Simulation summary

HSE06 hybrid DFT predicts that a Si dangling bond (backed by three Si) with added F near the interface of Al2O3 on Si(001) (0.9 Å into the Si from interface 1, the upper (001) face of Si against Al2O3) (remark: one site in one model; the site was built around H, so may be tight; a lower structure may be missing; the passivant also bonds to other atoms; not checked against measurements) has a passivation energy E_pass vs. molecular F2 (E_F = E_v + E_g/2 of Si, exothermic if negative) of -4.48 eV and an energy of the passivation reaction consuming HF and liberating 1/2 H2, for a Fermi level in the middle of the Si gap (negative values exothermic) of -1.57 eV. (RPA+rSE)@PBEsol//r2SCAN+rVV10 gives the reaction O(surface) + 2 HCl(g) → 2 Cl(surface) + H2O(g) on initially bare amorphous Al2O3 surface after substitution of 2 Cl for each of 2.7 O atoms per nm² (simulation cell with a 1.11 nm² cross-section parallel to the surface) (remark: not checked against measurements; a rebuilt layer, which a real surface needn't reach; one patch of a glass that a learned potential made) a mean ΔE_rxn from zero up to this coverage of -1.36 eV. ωB97M-V//ωB97X-D3(BJ) gives the gas-phase fragmentation [Zn(NCO)]⁺ → Zn⁺ + NCO (remark: not checked against measurements) a dissociation energy at 0 K of 2.44 eV. r2SCAN ΔSCF predicts that the gold interstitial (Au_i) in β-silicon nitride (charge +1, atom: Si with 4 N at 1.71 to 1.78 Å, 2.7 Å from the defect) (remark: such values missed their lab check; the frozen core may make Si's shifts 10 to 20% too large) has an E_B(Si 2p) − E_B(Si 2p, perfect crystal) of 0.68 eV, an initial-state component of the silicon 2p XPS chemical shift, referenced to the defect-free host of 0.74 eV and a final-state contribution to the Si 2p core-level shift relative to the perfect crystal of -0.06 eV. RPBE//rev-vdW-DF2 gives the reaction MoHCp(CO)3* → MoH(CO)3* + (Cp)* on Mo(110) (remark: it probably has a faster way to split; only an estimate, as no saddle converged; further bonds break past the saddle) a forward barrier E_a,fwd, referenced to the adsorbed reactant of 2.68 eV and an E_TS − E(gas-phase reactant) of -0.21 eV. r2SCAN on HSE06 geometries gives Sn on Si's site next to interstitial Si in diamond cubic Si [Fd-3m] (charge +1, spin 1/2, about Cs symmetry, nucleus: Si with 4 Si at 2.35 to 2.38 Å, 3.06 Å from the atom with the most spin, mean of 2 alike) (remark: this charge is never the stable one) a spin-up minus spin-down electron count in the atom's Voronoi cell of 0.019 electrons. rev-vdW-DF2 predicts that the loss of one H atom from adsorbed CH2CHCH2 to the Co(0001) surface, leaving CH2CHCH* and H* (remark: this method missed its lab check) has a forward barrier E_a,fwd, referenced to the adsorbed reactant of 0.50 eV. HSE06 hybrid DFT predicts that a substitutional nickel impurity at the hafnium site (NiHf) in monoclinic hafnium oxide (spin state with total moment 2 μB for defect charge -2 and 1 μB for defect charge -3) (remark: the host also self-traps holes; such energies were too low in their lab check) has a vertical luminescence energy for valence-band hole capture, initial defect charge -3 of 3.77 eV.